DFT results

crystal & space group & theory & net magnetization [μB per atom] \\
\hline
AlSbSeZn & Pmn2$_1$, No. 31 & hybrid DFT (HSE06) & 0.00 \\
AlF$_6$In$_2$Li & Fm$\bar{3}$m, No. 225 & DFT (r2SCAN) & 0.00 \\
ZnC2O4 & P21/c & r2SCAN+rVV10 & 0.00 \\
H$_2$HgPbYb$_3$ & I4mm, No. 107 & DFT (r2SCAN) & 0.00 \\
GeISbTe$_2$ & P$\bar{3}$m1, No. 164 & r2SCAN+D4 & 0.00 \\
Cl$_6$Na$_2$Pt & P2$_1$/c, No. 14 & r2SCAN+rVV10 & 0.00 \\
HgK$_2$Se$_2$ & I4/mmm, No. 139 & r2SCAN+rVV10 & 0.00 \\
ILa$_2$Ni$_2$ & P2$_1$/m, No. 11 & r2SCAN+rVV10 & 0.00 \\
LiO$_5$SiU & Aem2, No. 39 & DFT (r2SCAN) & 0.00 \\
CsFMoO$_3$ & Cm, No. 8 & DFT (r2SCAN) & 0.00 \\
CdB21N21 & P-6 & r2SCAN+D4 & 0.00 \\
K$_2$Se$_2$Te & Immm, No. 71 & r2SCAN+rVV10 & 0.00 \\
cadmium niobate & Ima2, No. 46 & DFT (r2SCAN) & 0.00 \\
BaHg$_2$Mg$_2$ & I4/mmm, No. 139 & DFT (PBEsol) & 0.00 \\
CaGa$_2$Mg$_2$N$_4$ & C2/m, No. 12 & DFT (r2SCAN) & 0.00 \\
AlGeTe & R$\bar{3}$m, No. 166 & r2SCAN+rVV10 & 0.00 \\
BiF$_5$Tl$_2$ & C2, No. 5 & DFT (r2SCAN) & 0.00 \\
AuS$_2$Ta & P$\bar{6}$m2, No. 187 & DFT (r2SCAN) & 0.00 \\
InPbTe$_2$ & R$\bar{3}$m, No. 166 & DFT (PBE) & 0.00 \\
LaGeBr & P4/nmm & r2SCAN+rVV10 & 0.00 \\
HMgP & Ama2, No. 40 & DFT (r2SCAN) & 0.00 \\
Ag$_3$CsRb$_2$Sb$_2$ & R3m, No. 160 & r2SCAN+rVV10 & 0.00 \\
Hg$_2$Pd & Fm$\bar{3}$m, No. 225 & DFT (PBEsol) & 0.00 \\
Ir$_2$LiTi & P4/mmm, No. 123 & DFT (r2SCAN) & 0.00 \\